DFT results

Na5SbS4Br2 (Amm2) was studied in r²SCAN+rVV10, where its minimum antimony–sulfur bond distance d_min equals 2.34 angstrom, its minimum sodium–sulfur bond distance d_min equals 2.71 angstrom and its minimum sodium–bromine bond distance d_min equals 2.76 angstrom.

Within DFT-r2SCAN, Cu3Si (Pm-3n) is found to have a distance between nearest copper atoms of 2.28 angstrom and a minimum copper–silicon bond distance d_min of 2.54 angstrom.